Sr4SeTe3 [Cmmm] | DFT-HSE06 | calculated band gap 2.5 eV
KCsTe [P4/nmm, tetragonal] | PET-OMAD-S+D3(BJ) (machine-learned potential) | energy of formation -1.1 eV/atom
rock-salt CaSe [Fm-3m], +0.5% uniaxial strain along [111] | PBEsol on HSE06 bands + SOC | electron mobility at 300 K (mean over directions) 67.67 cm²/(V s) | electron mobility at 300 K (along the stress) 67.34 cm²/(V s) | electron mobility at 300 K (across the stress, on average) 67.84 cm²/(V s) | hole mobility at 300 K (mean over directions) 38.81 cm²/(V s) | hole mobility at 300 K (along the stress) 34.57 cm²/(V s) | hole mobility at 300 K (across the stress, on average) 40.93 cm²/(V s)
V3Ta2HfN6 [P-6m2, hexagonal] | PET-OMat-S (machine-learned potential) | shear modulus (Hill average) 136.1 GPa | Young's modulus (Hill average) 354.7 GPa | elastic constant C11 519.0 GPa | elastic constant C12 161.9 GPa | elastic constant C13 193.8 GPa | elastic constant C33 572.8 GPa